Compound & Symmetry & System & Theory & Remark & Result \\
\hline
Sc$_2$HfB$_6$(10$\bar{1}$0) surface & P6/mmm, No. 191 & 4.7 Å film & r2SCAN+SOC & doubtful: it includes the strain energy of another functional's geometry & surface energy 3.06 J/m² \\
Nb$_2$CrRu(110) surface & P4/mmm, No. 123 & 4.4 Å film & PBEsol+DMFT & - & theoretical band gap 0.00 eV \\